Calculated properties

DFT (PBEsol) predicts that trigonal Zn6S3SeTe2 in P3m1 (-1.6% biaxial strain in the (0001) plane) has a lattice constant a of 3.923 Å, a lattice constant c of 19.86 Å, a density of 5.162 g/cm³, a mean distance to the nearest neighbour of 2.379 Å, a shortest distance from Se to its first shell of neighbours of 2.415 Å and a longest distance from Se to its first shell of neighbours of 2.425 Å. DFT (PBE) predicts that TiSi in Cmmm has a volume of 14.7 Å³/atom. GFN1-xTB (tight binding) gives monoclinic Ga5P4As in Cm (remark: without LO-TO splitting) a highest zone-center phonon of 335 cm-1. DFT (r2SCAN) gives orthorhombic MnNi2V2O8 in Cmce a largest spin moment on one atom of 4.420 μB. DFT (PBEsol) gives C14 HfAl2 in P63/mmc (-1.6% biaxial strain in the (0001) plane) a volume of 16.5 Å³/atom. DFT (PBE) predicts that tetragonal EuRu2GaAs in I4mm (+1.5% biaxial strain in the (001) plane) has a largest spin moment on one atom of 6.482 μB, an energy relative to the unstrained cell of 3.733 meV/atom and a mean in-plane stress, positive in tension of 2.419 GPa. DFT (PBEsol) gives cubic Li2NiIn in F-43m a bulk modulus of 64 GPa. EAM (force field) predicts that orthorhombic PdAuAg2 in Pmm2 (-2% biaxial strain in the (001) plane) has an energy relative to the unstrained cell of 7.784 meV/atom and a mean in-plane stress, positive in tension of -3.916 GPa.